First-principles data

PtMoO4 (Cmmm), neutral Mo-site vacancy (V_Mo), cell size N_atoms = 24 by DFT (PBEsol) → mean outward shift of the defect site's first shell of neighbours 0.136 Å, largest shift of a host atom 0.182 Å
WMoSTe3 (P3m1), neutral Te vacancy (site 3 of 3), 24-atom cell by rev-vdW-DF2 → mean outward shift of the defect site's first shell of neighbours -0.019 Å, largest shift of a host atom 0.053 Å
NbMoPd2Si2 (Pmn21), neutral Pd-site vacancy (V_Pd) (site 1 of 2), cell size N_atoms = 24 by DFT (PBE) → mean outward shift of the defect site's first shell of neighbours -0.138 Å, largest shift of a host atom 0.229 Å
ScAl3C3 (P63/mmc), neutral C-site vacancy (V_C) (5-fold site), cell size N_atoms = 42 by r2SCAN meta-GGA → mean outward shift of the defect site's first shell of neighbours 0.012 Å, largest shift of a host atom 0.107 Å
B3 ZnO, neutral O-site vacancy (V_O), cell size N_atoms = 32 by DFT (PBE) → mean outward shift of the defect site's first shell of neighbours -0.185 Å, largest shift of a host atom 0.185 Å
Mo2SSe2Te (P3m1), neutral Se-site vacancy (V_Se) (site 1 of 2), 24-atom supercell at +1.6% (0001) epitaxial strain by PBE+D3(BJ) → mean outward shift of the defect site's first shell of neighbours -0.053 Å, largest shift of a host atom 0.065 Å
WMoN2 (P3m1), neutral W vacancy, 36-atom cell by DFT (PBE) → mean outward shift of the defect site's first shell of neighbours 0.056 Å, largest shift of a host atom 0.290 Å
Ge2SbAlTe5 (P3m1), neutral Te vacancy (next to 3 Ge and 3 Sb), 36-atom cell by rVV10 → mean outward shift of the defect site's first shell of neighbours -0.039 Å, largest shift of a host atom 0.302 Å
Ta5Ge3 (Fmmm), neutral Ge-site vacancy (V_Ge) (9-fold site), cell size N_atoms = 32 by DFT (PBE) → mean outward shift of the defect site's first shell of neighbours -0.096 Å, largest shift of a host atom 0.178 Å
BaFe2Al9 (P6/mmm), neutral Al-site vacancy (V_Al) (10-fold site), cell size N_atoms = 24 by DFT (PBEsol) → mean outward shift of the defect site's first shell of neighbours 0.004 Å, largest shift of a host atom 0.079 Å
Ge3Bi2Te6 (Cm), neutral Te-site vacancy (V_Te) (site 2 of 6), cell size N_atoms = 33 by rVV10 → mean outward shift of the defect site's first shell of neighbours 0.279 Å, largest shift of a host atom 0.282 Å
PtNi2Cu2Al5 (P3m1), neutral Al-site vacancy (V_Al) (next to 6 Al, 1 Cu and 4 Ni), cell size N_atoms = 30 by DFT-LDA → mean outward shift of the defect site's first shell of neighbours -0.096 Å, largest shift of a host atom 0.347 Å
V3CN2 (P-3m1), neutral vanadium-site vacancy (v_V) (next to 6 N), cell size N_atoms = 24 by DFT (PBE) → mean outward shift of the defect site's first shell of neighbours 0.033 Å, largest shift of a host atom 0.111 Å
ordered Ge0.875Si0.125 (R3), neutral Si-site vacancy (V_Si), cell size N_atoms = 32 by DFT (PBEsol) → mean outward shift of the defect site's first shell of neighbours -0.384 Å, largest shift of a host atom 1.129 Å
inverse perovskite LiBaH3, neutral H-site vacancy (V_H), cell size N_atoms = 40 by DFT (PBEsol) → mean outward shift of the defect site's first shell of neighbours 0.059 Å, largest shift of a host atom 0.059 Å
ordered Si0.5Ge0.5 (Pm), neutral Si-site vacancy (V_Si) (site 1 of 4), cell size N_atoms = 32 by DFT (PBE) → mean outward shift of the defect site's first shell of neighbours -0.198 Å, largest shift of a host atom 0.494 Å
HfSnS4 (P-3m1), neutral Sn-on-Hf antisite, 24-atom cell by r2SCAN+D3(BJ) → mean outward shift of the defect site's first shell of neighbours 0.025 Å, largest shift of a host atom 0.026 Å
Hf7ZrC4N4 (Fmm2), neutral Hf vacancy (site 4 of 5), 32-atom cell by DFT (PBEsol) → mean outward shift of the defect site's first shell of neighbours 0.106 Å, largest shift of a host atom 0.119 Å
spinel CdCr2S4 (Fd-3m), neutral Cr-on-Cd antisite, 28-atom cell by r2SCAN meta-GGA → mean outward shift of the defect site's first shell of neighbours -0.108 Å, largest shift of a host atom 0.135 Å
HfGe5N8 (I-4), neutral N-site vacancy (V_N) (next to 2 Ge and 1 Hf), cell size N_atoms = 28 by DFT (PBEsol) → mean outward shift of the defect site's first shell of neighbours -0.177 Å, largest shift of a host atom 0.314 Å
cubic antiperovskite Li3OCl, neutral Cl-site vacancy (V_Cl), cell size N_atoms = 40 by r2SCAN meta-GGA → mean outward shift of the defect site's first shell of neighbours -0.014 Å, largest shift of a host atom 0.014 Å
A15 Ti3Ir, neutral Ti-site vacancy (V_Ti), cell size N_atoms = 32 by r2SCAN meta-GGA → mean outward shift of the defect site's first shell of neighbours -0.026 Å, largest shift of a host atom 0.417 Å
rock-salt NaCl, neutral Na-site vacancy (V_Na), cell size N_atoms = 32 by DFT (PBEsol) → mean outward shift of the defect site's first shell of neighbours 0.085 Å, largest shift of a host atom 0.085 Å
Remeika phase La3Co4Sn13, neutral Sn-site vacancy (V_Sn) (12-fold site), cell size N_atoms = 40 by DFT (PBEsol) → mean outward shift of the defect site's first shell of neighbours 0.031 Å, largest shift of a host atom 0.041 Å
ordered AlP0.5As0.5 (P3m1), neutral Al-site vacancy (V_Al) (next to 1 As and 3 P), cell size N_atoms = 36 by DFT (PBEsol) → mean outward shift of the defect site's first shell of neighbours -0.118 Å, largest shift of a host atom 0.357 Å
ordered ZnS0.2Se0.8 (Cm), neutral Se-site vacancy (V_Se) (site 1 of 4), cell size N_atoms = 30 by DFT (PBE) → mean outward shift of the defect site's first shell of neighbours -0.167 Å, largest shift of a host atom 0.723 Å
YSc2Al2N5 (C2/m), neutral Sc-site vacancy (V_Sc), cell size N_atoms = 30 by DFT (PBE) → mean outward shift of the defect site's first shell of neighbours 0.142 Å, largest shift of a host atom 0.234 Å
CuAu-ordered AgInSe2, neutral Ag on the In site (Ag_In), cell size N_atoms = 32 by DFT (PBEsol) → mean outward shift of the defect site's first shell of neighbours -0.044 Å, largest shift of a host atom 0.069 Å
Al6GaBP8 (I-4m2), neutral B-on-P antisite (next to 3 Al and 1 Ga), 32-atom cell by DFT (PBEsol) → mean outward shift of the defect site's first shell of neighbours -0.212 Å, largest shift of a host atom 0.219 Å
In3Al3AsSb5 (Pm), neutral In on the Sb site (In_Sb) (site 2 of 5), cell size N_atoms = 24 by DFT (PBEsol) → mean outward shift of the defect site's first shell of neighbours -0.018 Å, largest shift of a host atom 0.118 Å
alpha-Ga2O3, neutral Ga-site vacancy (V_Ga), cell size N_atoms = 40 by DFT (PBEsol) → mean outward shift of the defect site's first shell of neighbours 0.158 Å, largest shift of a host atom 0.255 Å
Cs2LiInBr6 (Fm-3m), neutral Cs-site vacancy (V_Cs), cell size N_atoms = 30 by DFT (PBE) → mean outward shift of the defect site's first shell of neighbours 0.043 Å, largest shift of a host atom 0.231 Å